Simulation summary

PBEsol gives MgZnO2 (R-3m) (-1.5% biaxial strain in the (0001) plane) an E(ε) − E(0) of 5.227 meV/atom and an avg. in-plane stress (+ = tension) of -5.707 GPa.
MACE-MPA-0 (machine-learned potential) predicts that Ge₂COS (Cc) (+0.75% biaxial strain in the (001) plane) has an E(ε) − E(0) of 0.572 meV/atom and an avg. in-plane stress (+ = tension) of 0.667 GPa.
PET-OMat-S (machine-learned potential) predicts that AuIn₂Sn₂ (C2/c) (+3.6% uniaxial strain along [001]) has an E(ε) − E(0) of 2.927 meV/atom and an axial stress under uniaxial loading (tensile positive) of 1.019 GPa.
PBE predicts that HfTiN (Pmn2₁) (+2.4% uniaxial strain along [010]) has an E(ε) − E(0) of 3.509 meV/atom and an axial stress under uniaxial loading (tensile positive) of 3.671 GPa.
GFN1-xTB (tight binding) gives W3MoS8 (Imm2) (+1.5% shear strain between [001] and [010]) an E(ε) − E(0) of 0.136 meV/atom and a stress in shear of 0.165 GPa.
PET-OMAD-S+D3(BJ) (machine-learned potential) predicts that ordered W₀.₅Mo₀.₅S₂ (P6̄m2) (-3% biaxial strain in the (0001) plane) has an E(ε) − E(0) of 30.69 meV/atom and an avg. in-plane stress (+ = tension) of -10.50 GPa.
vdW-DF-cx gives Li5TaO5 (C2/m) (+1.5% uniaxial strain along [100]) an E(ε) − E(0) of 1.011 meV/atom and an axial stress under uniaxial loading (tensile positive) of 2.150 GPa.
Stillinger-Weber (force field) predicts that ordered Hg₀.₅Cd₀.₅S (P6₃mc) (+1.5% shear strain between [0001] and [11-20]) has an E(ε) − E(0) of 0.516 meV/atom and a stress in shear of 0.435 GPa.
SevenNet-l3i5 (machine-learned potential) predicts that GaAlO₃ (R3c) (-3% uniaxial strain along [0001]) has an E(ε) − E(0) of 8.726 meV/atom and an axial stress under uniaxial loading (tensile positive) of -9.841 GPa.
PET-OMAD-S+D3(BJ) (machine-learned potential) gives CaMgNH (I4₁md) (-1.5% biaxial strain in the (100) plane) an E(ε) − E(0) of 3.013 meV/atom and an avg. in-plane stress (+ = tension) of -2.813 GPa.
PET-OMat-S (machine-learned potential) gives Ag3Cd (Pnnm) (+1% biaxial strain in the (100) plane) an E(ε) − E(0) of 1.078 meV/atom and an avg. in-plane stress (+ = tension) of 0.907 GPa.
SevenNet-0+D3(BJ) (machine-learned potential) predicts that CdI2-type tin diselenide (+3% uniaxial strain along [1-100]) has an E(ε) − E(0) of 4.049 meV/atom and an axial stress under uniaxial loading (tensile positive) of 1.742 GPa.
PBEsol predicts that Y₃Si₆N₁₁ (P4bm) (-1% biaxial strain in the (001) plane) has an E(ε) − E(0) of 2.857 meV/atom and an avg. in-plane stress (+ = tension) of -3.748 GPa.
PW91 gives zinc-blende HfC (F-43m) (+2.4% uniaxial strain along [111]) an E(ε) − E(0) of 4.758 meV/atom and an axial stress under uniaxial loading (tensile positive) of 4.166 GPa.
PET-OMat-S+D3(BJ) (machine-learned potential) gives low quartz (silica) (-0.8% biaxial strain in the (0001) plane) an E(ε) − E(0) of 0.468 meV/atom and an avg. in-plane stress (+ = tension) of -0.752 GPa.
PBE predicts that galena (PbS) (Fm-3m) (+2.25% biaxial strain in the (001) plane, other dimensions held) has an E(ε) − E(0) of 10.61 meV/atom and an avg. in-plane stress (+ = tension) of 2.750 GPa.
r²SCAN+D3(BJ) predicts that tin(IV) fluoride (I4/mmm) (-0.8% biaxial strain in the (001) plane) has an E(ε) − E(0) of 2.306 meV/atom and an avg. in-plane stress (+ = tension) of -2.725 GPa.
PBE gives ordered Ge₁.₅Si₁.₅N₄ (Cc) (+1.2% biaxial strain in the (001) plane) an E(ε) − E(0) of 4.054 meV/atom and an avg. in-plane stress (+ = tension) of 4.678 GPa.
PET-OMat-S (machine-learned potential) gives LiCo₃Fe₃Ge₄ (R3m) (-0.5% biaxial strain in the (11-20) plane) an E(ε) − E(0) of 0.515 meV/atom and an avg. in-plane stress (+ = tension) of -1.351 GPa.
r2SCAN predicts that La₂Y₂Lu₂O₉ (P3m1) (+2.4% uniaxial strain along [0001], other dimensions held) has an E(ε) − E(0) of 4.261 meV/atom and an axial stress under uniaxial loading (tensile positive) of 3.924 GPa.
PET-MAD-S 1.6 (machine-learned potential) gives Be₂Mn (P6₃/mmc) (-0.8% biaxial strain in the (0001) plane) an E(ε) − E(0) of 1.511 meV/atom and an avg. in-plane stress (+ = tension) of -3.713 GPa.
r2SCAN predicts that luzonite-type In₀.₂₅Ga₀.₇₅As (+2.4% biaxial strain in the (001) plane) (remark: doubtful: it includes the strain energy of another functional's geometry) has an E(ε) − E(0) of 6.224 meV/atom.
SevenNet-l3i5 (machine-learned potential) gives CaCdMo₂O₈ (I4̄) (-0.5% biaxial strain in the (100) plane) an E(ε) − E(0) of 0.251 meV/atom and an avg. in-plane stress (+ = tension) of -0.602 GPa.
SevenNet-l3i5 (machine-learned potential) gives cubic iron(II,III) oxide (+1% uniaxial strain along [001]) an E(ε) − E(0) of 0.368 meV/atom and an axial stress under uniaxial loading (tensile positive) of 1.028 GPa.